Calculations on ScGeTe4 (Cmc21) with rev-vdW-DF2 yield a sliding energy barrier of 7.86 meV/Å^2. Calculations on SSe4Zn5 (#160) with r2SCAN yield a formation enthalpy of -0.9 eV atom⁻¹. Measurements on O4WZn (P2/c) find a density of 7.872 g/cm³ (sanmartinite (wolframite type), 298 K, X-ray density, X-ray diffraction). With r2SCAN+U+rVV10, we obtain for monoclinic O4WZn a density of 7.99 g/cm3 and a decomposition energy ΔE_d (compound minus competing phases) of -72 meV atom⁻¹. As measured, GeTe (R3m) has an optical gap of 0.8 eV (crystalline, approximate absorption edge, probably Burstein-shifted above the true gap). Calculations on α-GeTe with HSE06 yield a calculated minimum direct band gap of 0.97 eV and a calculated band gap with SOC of 0.63 eV. With r2SCAN, we obtain for LuAgSn (P-62m) (slab: large) an adsorption energy E_ads of O at the r2SCAN level of -2.67 eV. With the study of adsorption in HSE06+D4 (starting from r2SCAN's structures), we obtain for the (131) face of Ti6C5 (titanium carbide) (#12) an energy change on oxygen adsorption using the HSE06 hybrid functional with Grimme's D4 dispersion of -3.16 eV. With r2SCAN, we obtain for Cu2Cr3TaS8 (copper chromium tantalum sulfide) (#166) a magnetization M of 0.0 Bohr magnetons per atom. Calculations on BBaS3 (#14) with r2SCAN yield a calculated E_g of 2.9 eV. With r2SCAN, we obtain for the intermetallic Ca3Pd6Bi5 (012) surface (#71) a surface formation energy of 0.6 J/m^2. Calculations on C14 Ru2Sc with r2SCAN+rVV10 yield a density of 8.55 g/cm3, a decomposition energy ΔE_d (compound minus competing phases) of -20 meV atom⁻¹, a cohesive energy per atom of 6.25 eV atom⁻¹ and a DOS at the Fermi level of 1.00 per eV per atom. With the study of doping limits (r2SCAN, against HSE06's band edges), we obtain for cubic pyrochlore Ca2Nb2O7 an upper limit of the Fermi level under n-type doping, measured down from the CBM of 0.44 eV and a p-type dopability limit above the valence band edge of 0.85 eV. Calculations on CuCd2AlS4 (copper cadmium aluminum sulfide) (#82) with HSE06 yield a calculated E_g of 2.2 eV. With r2SCAN+D4, we obtain for Zr5Se8 (Cm) an elastic shear modulus of 24 GPa and a Young's modulus E of 61 GPa. With r2SCAN, we obtain for the (100) face of Sc6In2O (scandium indium oxide) (#225) a surface formation energy of 1.3 J/m^2. Calculations on BaGe2O5 (#64) with r2SCAN yield an elastic shear modulus of 63 GPa and a Young's modulus E of 159 GPa. With r2SCAN, we obtain for intermetallic Pt2AuIn4 (#166) a magnetization M of 0.0 Bohr magnetons per atom. Calculations on NaSn3Se6 (sodium tin selenide) (#12) with r2SCAN yield a density of 4.96 g/cm3, a decomposition energy ΔE_d (compound minus competing phases) of 12 meV atom⁻¹, a cohesive energy per atom of 3.17 eV atom⁻¹ and a DOS at the Fermi level of 0.24 per eV per atom. Calculations on CuNi7Ta16O48 (copper nickel tantalum oxide) (#2) with r2SCAN+U (remark: the magnetic order is undecided) yield a largest site-resolved magnetic moment of 1.71 μB, a μ_0M of 0.01 T and a ferromagnetic stabilization energy relative to the lowest competing magnetic order of -3 meV per magnetic atom. Calculations on Mg3S2Se (#164) (start: r²SCAN, carriers: holes) with G₀W₀@r2SCAN yield a m_h* (G0W0, lightest direction) of 0.45 m0, a G0W0 hole density-of-states effective mass of 1.27 m0, an assured G0W0 hole DOS effective mass of 1.27 m0, a G₀W₀ valence-band complexity factor of 2.6 and an assured hole complexity factor (G0W0) of 2.6. With r2SCAN, we obtain for Na2ZnSiO4 (Pc) (remark: no self-trapped carrier was found) an energy gain on self-trapping of an excess electron of 0.00 eV. With r2SCAN, we obtain for MgTa2N4 (magnesium tantalum nitride) (#63) a magnetization M of 0.0 Bohr magnetons per atom. With r2SCAN, we obtain for N2O3Zr3 (#63) a magnetization M of 0.0 Bohr magnetons per atom. With r2SCAN, we obtain for Nd3SbTe2 (#71) an elastic shear modulus of 30 GPa and a Young's modulus E of 77 GPa. With DD-r2SCANH with spin-orbit coupling, we obtain for BiGaO3 (bismuth gallium oxide) (#161) an E_g^dir − E_g (DD-r2SCANH) of 0.18 eV. Calculations on Gd6MnPo2 (#189) with r2SCAN yield a magnetization M of 5.0 Bohr magnetons per atom. With a search for surface states (r2SCAN), we obtain for BeCu2SiTe4 (#82) (remark: may differ on a face or cut of like energy; a learned potential puts a cut that couldn't be used 0.05 J/m² lower) a calculated energy range of the band gap covered by surface states of 0.81 eV. With r2SCAN, we obtain for Sc2GaGe (scandium gallium germanide) (#38) a magnetization M of 0.0 Bohr magnetons per atom. With r2SCAN, we obtain for CoNiGe (cobalt nickel germanide) (#194) a density of 9.15 g/cm3, a decomposition energy ΔE_d (compound minus competing phases) of 109 meV atom⁻¹, a cohesive energy per atom of 4.49 eV atom⁻¹ and a DOS at the Fermi level of 0.60 per eV per atom. With r2SCAN, we obtain for the double perovskite La2NaO6Ta (011) surface a cation-site CO adsorption energy of -0.37 eV. Calculations on AgCuVO4 (silver copper vanadium oxide) (#62) with r2SCAN+U yield an elastic shear modulus of 33 GPa and a Young's modulus E of 89 GPa. With r2SCAN+rVV10, we obtain for CaHPPd2 (#63) a volume per atom of 15 Å^3/atom. Calculations on the intermetallic DyAl3 (221) surface (#221) with r2SCAN yield a vacuum work function of 3.9 eV.